Simulation summary

Cu2CdSnTe4 (I-42m), substitutional cobalt impurity at the copper site (Co(Cu)), 1 in 8
functional: DFT-PBEsol
remark: doubtful: the moment doesn't fit the electron count, so bands are partly filled on this k-mesh
theoretical occupied-unoccupied gap: 0.000 eV